Task: estimate the ωB97M-V//ωB97X-D3(BJ) result for the gas-phase silylation Hf(N(CH3)2)4 + SiHCl3 → Hf(N(CH3)2)3(SiCl3) + HN(CH3)2.
Answer: κ_Eck at 100 °C for the highest-lying TS 1, κ_Eck at 200 °C for the highest-lying TS 1, κ_Eck at 300 °C for the highest-lying TS 1 and κ_Eck at 400 °C for the highest-lying TS 1

Task: estimate the ωB97M-V//ωB97X-D3(BJ) result for the vapor-phase conversion of Ta(CH3O)5 and Si2H6 into TaH(CH3O)4 and CH3OSiH2SiH3 by exchange of ligands.
Answer: κ_Eck at 100 °C for the highest-lying TS 1, κ_Eck at 200 °C for the highest-lying TS 1, κ_Eck at 300 °C for the highest-lying TS 1 and κ_Eck at 400 °C for the highest-lying TS 1

Task: estimate the ωB97M-V//ωB97X-D3(BJ) result for the gas-phase insertion MoCp2Cl2 + SiF2 → Mo(SiClF2)Cp2Cl (remark: spin-contaminated).
Answer: κ_Eck at 100 °C for the highest-lying TS 1.2, κ_Eck at 200 °C for the highest-lying TS 1.1, κ_Eck at 300 °C for the highest-lying TS 1.1 and κ_Eck at 400 °C for the highest-lying TS 1

Task: estimate the ωB97M-V//ωB97X-D3(BJ) result for the gas-phase ligand exchange SiH2Br2 + SiH4 → SiH3Br + SiH3Br.
Answer: κ_Eck at 100 °C for the highest-lying TS 1, κ_Eck at 200 °C for the highest-lying TS 1, κ_Eck at 300 °C for the highest-lying TS 1 and κ_Eck at 400 °C for the highest-lying TS 1

Q: What does ωB97M-V//ωB97X-D3(BJ) give for the insertion channel of the gas-phase GeH2 + Si(CH3)4 reaction leading to CH3GeH2Si(CH3)2CH3?
A: The κ_Eck at 100 °C for the highest-lying TS is 1.1, the κ_Eck at 200 °C for the highest-lying TS is 1, the κ_Eck at 300 °C for the highest-lying TS is 1 and the κ_Eck at 400 °C for the highest-lying TS is 1.

Task: estimate the ωB97M-V//ωB97X-D3(BJ) result for the gas-phase oxidative addition MoHCp(CO)2 + H2 → MoH3Cp(CO)2.
Answer: κ_Eck at 100 °C for the highest-lying TS 1, κ_Eck at 200 °C for the highest-lying TS 1, κ_Eck at 300 °C for the highest-lying TS 1 and κ_Eck at 400 °C for the highest-lying TS 1

Q: What does ωB97M-V//ωB97X-D3(BJ) give for the gas-phase protolysis WH2(CH3)4 + H2 → WH3(CH3)3 + CH4?
A: The κ_Eck at 100 °C for the highest-lying TS is 1.8, the κ_Eck at 200 °C for the highest-lying TS is 1.4, the κ_Eck at 300 °C for the highest-lying TS is 1.3 and the κ_Eck at 400 °C for the highest-lying TS is 1.2.

Q: What does ωB97M-V//ωB97X-D3(BJ) (ωB97X-V for some structures) give for the vapor-phase conversion of WH(O)Cl3 and AlH3 into WH2(O)Cl2 and AlH2Cl by exchange of ligands?
A: The κ_Eck at 100 °C for the highest-lying TS is 1, the κ_Eck at 200 °C for the highest-lying TS is 1, the κ_Eck at 300 °C for the highest-lying TS is 1 and the κ_Eck at 400 °C for the highest-lying TS is 1.